DFT results

1. LuAlCO (#186), using the ScAlCO cell parameters: HSE12s calculated E_g (direct) 3.432 eV